Calculated properties

compound; space group; case; theory; remark; log10 of the Mg tracer diffusion coefficient (or its upper bound) at 1200 K with 2% Mg vacancies, from MD with a universal interatomic potential [cm²/s]
tetragonal MgSm2Si2; No. 127; element: Mg, temperature: 1200, vacancies: 2; PET-OMat, by classical dynamics; an upper limit; -7.75